| Formula | Space group | System | Method | E_form [eV/atom] | observed |
|---|---|---|---|---|---|
| Zr2BSe2 | P-3m1 | - | r2SCAN+rVV10 | -1.1 | - |
| Ba6GeN3 | P63/m | - | r²SCAN | -0.6 | - |
| KEuMn2O6 | P4/mmm | - | r²SCAN | -2.3 | - |
| AgTmF4 | P4/nbm | - | r²SCAN | -3.4 | - |
| VCrO4 | C2/m | - | r2SCAN+U | -2.3 | - |
| In2Ba5Sb | I4/mcm | - | r2SCAN+rVV10 | -0.7 | - |
| AuLuSb | P63/mmc | - | r²SCAN | -0.8 | - |
| AgCsCl4 | C2/c | - | PBE | -0.9 | - |
| LaSrCl3 | Cmmm | - | r²SCAN | -2.2 | - |
| Ni2BaGeP | Cmcm | ISPIN = 1 | r2SCAN+rVV10 | -0.7 | - |
| LaHTe | P-6m2 | - | PBE | -1.3 | - |
| LiCsSiF6 | P3m1 | - | r2SCAN0 | -3.4 | - |
| Sr2OI3 | C2/m | - | r2SCAN+rVV10 | -2.0 | - |
| RbI | F-43m | - | rev-vdW-DF2 | -1.4 | RbI (cubic, Fm-3m): formation enthalpy -334 kJ/mol (298 K) |
| Sr2CmTaO6 | Pc | - | r²SCAN | -3.3 | - |
| Co2MnH3 | Cmmm | - | r²SCAN | 0.0 | - |
| ScCuS2 | R-3m | - | r2SCAN+rVV10 | -1.4 | - |
| KNO3 | P31 | - | PBE | -1.0 | KNO3 (niter, Pnma): formation enthalpy -117.76 kcal/mol (298 K) |
| Cs2O2 | Immm | - | r2SCAN+rVV10 | -1.2 | formation enthalpy -120.5 kcal/mol |
| SbIBr2Cl6 | C2 | - | r2SCAN+D4 | -0.6 | - |
| AgLi2Sb | F-43m | - | r2SCAN+rVV10 | -0.5 | - |
| B20 TcSi | - | - | r²SCAN | -0.5 | - |
| KF2 | P4/mmm | - | PBE | -1.9 | - |
| NbCsO3 | P4mm | - | r2SCAN+rVV10 | -2.7 | - |